{"formula": "WSb2S", "sg": "C2/m, monoclinic", "xc": "r2SCAN+SOC", "electronic DOS in a window of about ±0.2 eV centered on the Fermi energy [states/eV per atom]": 0.156}
{"formula": "LaRhNiSnAs", "sg": "P4/nmm, tetragonal", "case": "(101) surface plane, 11.9-Å-thick slab", "xc": "DFT (PBEsol)", "electronic DOS in a window of about ±0.2 eV centered on the Fermi energy [states/eV per atom]": 0.667}
{"formula": "AgCuAl3", "sg": "I4mm, tetragonal", "case": "(110) surface plane, 5.9-Å-thick slab", "xc": "r2SCAN meta-GGA", "electronic DOS in a window of about ±0.2 eV centered on the Fermi energy [states/eV per atom]": 0.471}
{"formula": "ZrAg2", "sg": "I4/mmm, tetragonal", "case": "(100) surface plane, 3.5-Å-thick slab", "xc": "r2SCAN+SOC", "electronic DOS in a window of about ±0.2 eV centered on the Fermi energy [states/eV per atom]": 0.620}
{"formula": "Fr3As", "sg": "P63/mmc, hexagonal", "case": "(0001) surface plane, 11.3-Å-thick slab", "xc": "DFT (PBEsol)", "electronic DOS in a window of about ±0.2 eV centered on the Fermi energy [states/eV per atom]": 0.722}
{"formula": "YRh2Bi2", "sg": "Pmmn", "case": "(010) surface, 7.1 Å film", "xc": "HSE06 hybrid DFT", "electronic DOS in a window of about ±0.2 eV centered on the Fermi energy [states/eV per atom]": 0.512}
{"formula": "Mo2Co3Si4", "sg": "Imm2, orthorhombic", "case": "(010) surface plane, 11.6-Å-thick slab", "xc": "optPBE-vdW", "electronic DOS in a window of about ±0.2 eV centered on the Fermi energy [states/eV per atom]": 0.414}
{"formula": "Ag3Zn3Ga2", "sg": "C2/m", "case": "(010) surface, 6.8 Å film", "xc": "DFT-LDA", "electronic DOS in a window of about ±0.2 eV centered on the Fermi energy [states/eV per atom]": 0.260}
{"formula": "MoNi4", "sg": "I4/m, tetragonal", "case": "(101) surface plane, 8.9-Å-thick slab", "xc": "HSE06 hybrid DFT", "electronic DOS in a window of about ±0.2 eV centered on the Fermi energy [states/eV per atom]": 0.555}
{"formula": "VPt2S4Te2", "sg": "C2/m", "case": "sheet, 1 layer", "xc": "DFT-LDA", "remark": "doubtful", "electronic DOS in a window of about ±0.2 eV centered on the Fermi energy [states/eV per atom]": 0.452, "spin polarization around the Fermi energy [%]": 81.23, "highest spin moment of any atom [Bohr magnetons]": 1.137}
{"formula": "Hf3N", "sg": "P6322, hexagonal", "case": "(11-20) surface plane, 13.8-Å-thick slab", "xc": "r2SCAN meta-GGA", "electronic DOS in a window of about ±0.2 eV centered on the Fermi energy [states/eV per atom]": 0.770}
{"formula": "NbMoS2Se2", "sg": "Cm, monoclinic", "case": "atomically thin sheet, number of layers: 1", "xc": "HSE06+D3(BJ)", "electronic DOS in a window of about ±0.2 eV centered on the Fermi energy [states/eV per atom]": 0.326}
{"formula": "V2MoAu", "sg": "P4/mmm, tetragonal", "case": "(110) surface plane, 11.0-Å-thick slab", "xc": "vdW-DF3-opt1", "electronic DOS in a window of about ±0.2 eV centered on the Fermi energy [states/eV per atom]": 1.132}
{"formula": "TiTaNbRu3", "sg": "P4mm", "xc": "TASK", "electronic DOS in a window of about ±0.2 eV centered on the Fermi energy [states/eV per atom]": 0.705}
{"formula": "La3Au2As4", "sg": "C2/m, monoclinic", "case": "(010) surface plane, 8.4-Å-thick slab", "xc": "DFT (PBEsol)", "electronic DOS in a window of about ±0.2 eV centered on the Fermi energy [states/eV per atom]": 0.311}
{"formula": "ZrInSeS", "sg": "R3m, rhombohedral", "case": "(11-20) surface plane, 3.6-Å-thick slab", "xc": "r2SCAN meta-GGA", "electronic DOS in a window of about ±0.2 eV centered on the Fermi energy [states/eV per atom]": 0.483}